Calculated properties

[PET-OMat-S (machine-learned potential)] Zr₅Sn (Cmmm): bulk modulus = 92 GPa
[PET-OMat-S (machine-learned potential)] Mg₂Rh (P3̄m1): bulk modulus = 80 GPa
[PET-OMat-S+D3(BJ) (machine-learned potential)] Sc₅InGaN₇ (R3m): bulk modulus = 201 GPa
[HISS] SrThF₆ (Fm3̄m): bulk modulus = 47 GPa
[PBEsol] ScAlTa₂O₈ (Imm2): bulk modulus = 217 GPa
[PBEsol] Be2Cd3SSe4 (Imm2): bulk modulus = 60 GPa
[PBEsol] Cd₂YAsO₆ (R3): bulk modulus = 158 GPa
[PET-OMat-S (machine-learned potential)] AgIn₃As₂Te₂ (P4̄m2): bulk modulus = 41 GPa
[HSE06] Ti₂WPd (P4/mmm): bulk modulus = 186 GPa
[Stillinger-Weber (force field)] Hg₄S₃Te (Amm2): bulk modulus = 60 GPa
[PET-OMAD-S (machine-learned potential)] La₆Ge₂Se₃S (C2): bulk modulus = 68 GPa
[r²SCAN] Ba₄Ca₃ScSb₄ (I4̄2m): bulk modulus = 31 GPa
[SevenNet-0 (machine-learned potential)] Nb₃VPt₆Zn₂ (I4mm): bulk modulus = 189 GPa
[PET-OMat-S (machine-learned potential)] BeCdHgSe₃ (P3m1): bulk modulus = 49 GPa
[PBEsol] BeZnCd₂SeTe₃ (Amm2): bulk modulus = 50 GPa
[MACE-MPA-0 (machine-learned potential)] K₂TaRuO₆ (Fm3̄m): bulk modulus = 166 GPa
[PET-MAD-S 1.6 (machine-learned potential)] Sr₇CaAs₄ (R3m): bulk modulus = 24 GPa
[PET-OMAD-S (machine-learned potential)] Be₂ZnCdSe₄ (I4̄): bulk modulus = 65 GPa
[SevenNet-l3i5 (machine-learned potential)] Mg2HgN2 (C2/m): bulk modulus = 77 GPa
[PET-MAD-S 1.6 (machine-learned potential)] Be₂Zn₃S₅ (R3m): bulk modulus = 82 GPa
[r2SCAN+rVV10] SnGeSeTe (Pmn2₁): bulk modulus = 27 GPa
[PET-OMat-S (machine-learned potential)] HfAg₃S₄ (P4̄3m): bulk modulus = 22 GPa
[PBEsol] CsCaInBr₂Cl₄ (C2): bulk modulus = 13 GPa
[LDA] PdAuPtSn₂ (P3m1): bulk modulus = 142 GPa